Calculated properties

- Li2CdTiTe4 (I-42m): r²SCAN+rVV10 bulk modulus 29 GPa
- NiSnF6 (R-3): HSE06 computed minimum direct energy gap 5.37 eV
- AgCu3O4 (P2/m): r2SCAN formation energy from the elements -0.62 eV/atom
- Hf18Ti19Si17 (R3m): r2SCAN computed energy band gap 0.00 eV
- monoclinic NiP2 (C2/c): r²SCAN+rVV10 net spin moment 0.00 μB/atom
- dysprosium fluorosulfide (DySF) (P4/nmm): r2SCAN D_calc 7.37 g/cm3, E_hull (compound itself excluded from the hull) -23 meV/atom [experimental value: density 7.31 g/cm³ (tetragonal PbFCl type, X-ray density)]
- Li8Hf7N12 (C2/m): LDA bulk modulus 173 GPa
- Ba5Ru2O9I2 (P63mc): r²SCAN+rVV10 formation energy from the elements -2.29 eV/atom
- RbHf5N6 (P63/mmc): r2SCAN surface area fraction of the dominant form on the equilibrium crystal shape 75 %, flatness of the equilibrium crystal habit 5.69, elongation ratio of the Wulff shape 1
- tetragonal silver indium selenide: r²SCANh computed energy band gap 0.97 eV [experimental value: band gap 1.2 eV (chalcopyrite, direct)]
- manganese diphosphide (MnP2) (Pnnm): r2SCAN largest atom-resolved magnetic moment 1.68 μ_B, net magnetization 0.00 T, abs((N_↑ − N_↓)/(N_↑ + N_↓)) at EF 0.00 %, energy gain of the FM state over the most stable alternative spin configuration -48 meV per magnetic atom
- Zr5N6 (C2/m), dilute solid solution of oxygen: r2SCAN N-site substitutional solution enthalpy of O -3.35 eV, N-site substitutional solution enthalpy of O at solute saturation 0.86 eV, ΔV per O-for-N substitution -0.4 Å^3
- Ba8Ga3 (C2/m), (11-1) surface: r²SCAN+rVV10 work function φ 2.17 eV
- Cu4Si (P213): r2SCAN modulus of rigidity 57 GPa, E 154 GPa
- RhIrP (P42/mmc), (110) face: r2SCAN work function φ 5.03 eV
- NaMn3O7 (R-3): r2SCAN computed minimum direct energy gap 0.09 eV